When the (100) surface plane of SrPdZnSn2 (P4/nmm) (9.1 Å thick) is calculated with r2SCAN (remark: doubtful), the mean density of states in a window of roughly ±0.2 eV centred on E_F is 0.517 states/eV per atom.

We ran HSE06 on the (10-10) surface plane of Zr3Ni4Si2 (P-62m) (16.3 Å thick) and found that its mean density of states in a window of roughly ±0.2 eV centred on E_F is 0.630 states/eV per atom.